Calculated properties

hybrid DFT (HSE06) run on Si dangling bond back-bonded to three O atoms near the Si(001)/SiO2 interface, model 2, 2.6 Å into the amorphous SiO2 from interface 1, total charge 0, reaction: Si-H + H2S → Si-SH + H2 (remark: one path at one site in one model; more than one step, with one saddle converged; not checked against measurements) finished: transition-state energy relative to the isolated neutral passivated site and gas-phase H2S = 2.75 eV